Q: What does PET-MAD-S 1.6 (machine-learned potential) give for rhombohedral V2Ti2Ta3C7 (R-3m) (-1.5% equibiaxial strain in (11-20))?
A: The strain energy is 7.090 meV/atom and the average in-plane normal stress (+ tensile, − compressive) is -7.604 GPa.

Q: What does r²SCAN+D3(BJ) give for Bi3Te2S (P-3m1) (-2.4% biaxial strain in the (0001) plane)?
A: The strain energy is 8.638 meV/atom and the average in-plane normal stress (+ tensile, − compressive) is -1.808 GPa.

Q: What does GGA-PBE give for KNbO3 (P4mm) (-2.4% biaxial strain in the (001) plane)?
A: The strain energy is 3.454 meV/atom and the average in-plane normal stress (+ tensile, − compressive) is 0.835 GPa.

Q: What does BLYP give for epsilon-indium(III) sulfide (+0.8% equibiaxial strain in (0001))?
A: The strain energy is 1.169 meV/atom and the average in-plane normal stress (+ tensile, − compressive) is 0.922 GPa.

Q: What does PW91 give for monoclinic NiCoGeSi (P21) (-1.5% (100) biaxial strain, out-of-plane dimension fixed) (remark: doubtful: it includes the strain energy of another functional's geometry)?
A: The strain energy is 6.459 meV/atom.

Task: estimate the rSCAN result for orthorhombic SiGe (Pmma) (uniaxially strained by +3.6% along [001], zero transverse strain) (remark: doubtful: it includes the strain energy of another functional's geometry).
Answer: strain energy 21.82 meV/atom

Task: estimate the PBE+D3(BJ) result for CaH2O2 (P-3m1) (+1.5% biaxial strain in the (0001) plane).
Answer: strain energy 1.517 meV/atom and average in-plane normal stress (+ tensile, − compressive) 1.896 GPa

Task: estimate the DFT-LDA result for tetragonal HfO2 (hafnia) (P42/nmc) (-3.6% (001) biaxial strain, out-of-plane dimension fixed).
Answer: strain energy 62.42 meV/atom and average in-plane normal stress (+ tensile, − compressive) -28.47 GPa

Task: estimate the GGA-PBEsol result for orthorhombic Pb2SrBaO6 (Imm2) (under +1.5% shear between [100] and [010]).
Answer: strain energy 0.328 meV/atom and shear stress component 0.483 GPa

Task: estimate the PET-OMat-S (machine-learned potential) result for tetragonal InZnLu6C2 (P4/mmm) (under +0.75% shear between [001] and [110]).
Answer: strain energy 0.209 meV/atom and shear stress component 0.430 GPa

Q: What does GGA-PBEsol give for tetragonal CuNa3O3 (P42/mnm) (-0.75% equibiaxial strain in (110))?
A: The strain energy is 0.762 meV/atom and the average in-plane normal stress (+ tensile, − compressive) is -1.023 GPa.

Q: What does GGA-PBE give for monoclinic HfZrO4 (HZO) (P21/m) (under +6.75% shear between [100] and [010])?
A: The strain energy is 8.807 meV/atom and the shear stress component is 3.517 GPa.

Task: estimate the MACE-MPA-0 (machine-learned potential) result for rhombohedral LiBiO3 (lithium bismuthate) (R-3c) (+1% equibiaxial strain in (0001)).
Answer: strain energy 1.457 meV/atom and average in-plane normal stress (+ tensile, − compressive) 1.850 GPa

Task: estimate the PW91 result for zinc-blende hafnium carbide (uniaxial strain ∥ [111]: +2.4%).
Answer: strain energy 4.758 meV/atom and uniaxial tensile stress (negative in compression) 4.166 GPa

Q: What does PET-OMat-S (machine-learned potential) give for akimotoite (magnesium metasilicate) (R-3) (uniaxially strained by +2% along [0001], zero transverse strain)?
A: The strain energy is 3.680 meV/atom and the uniaxial tensile stress (negative in compression) is 6.336 GPa.

Task: estimate the PET-OMAD-S (machine-learned potential) result for monoclinic SnSi6Ge7 (C2) (-1% equibiaxial strain in (100)).
Answer: strain energy 1.747 meV/atom and average in-plane normal stress (+ tensile, − compressive) -1.269 GPa

Q: What does non-SCC DFTB (tight binding) give for high quartz (silica) (uniaxial strain ∥ [1-100]: -2.4%)?
A: The strain energy is 2.831 meV/atom and the uniaxial tensile stress (negative in compression) is -2.840 GPa.

Task: estimate the PET-OMat-S (machine-learned potential) result for orthorhombic SnSi2O6 (C222) (+1.5% equibiaxial strain in (001)).
Answer: strain energy 2.127 meV/atom and average in-plane normal stress (+ tensile, − compressive) 1.422 GPa

Q: What does PBEsol+U give for monoclinic SnCdCu2O4 (C2/m) (+1% equibiaxial strain in (001))?
A: The strain energy is 1.709 meV/atom and the average in-plane normal stress (+ tensile, − compressive) is 2.100 GPa.

Task: estimate the GGA-PBEsol result for orthorhombic Ti2ZrHfO8 (C222) (uniaxial strain ∥ [010]: -2%).
Answer: strain energy 2.166 meV/atom and uniaxial tensile stress (negative in compression) -2.558 GPa

Q: What does EAM (force field) give for hcp iron (+2.25% (10-10) biaxial strain, out-of-plane dimension fixed)?
A: The strain energy is 11.04 meV/atom and the average in-plane normal stress (+ tensile, − compressive) is 6.389 GPa.

Q: What does GGA-PBEsol give for tetragonal perovskite BTO (+3% equibiaxial strain in (100))?
A: The strain energy is 14.43 meV/atom and the average in-plane normal stress (+ tensile, − compressive) is 5.644 GPa.

Task: estimate the GGA-PBEsol result for 2H-aluminum nitride (+1.2% equibiaxial strain in (0001)).
Answer: strain energy 4.085 meV/atom and average in-plane normal stress (+ tensile, − compressive) 5.143 GPa

Task: estimate the SevenNet-0 (machine-learned potential) result for Ga4As3Bi (Pmm2) (-0.75% biaxial strain in the (001) plane).
Answer: strain energy 0.560 meV/atom and average in-plane normal stress (+ tensile, − compressive) -0.469 GPa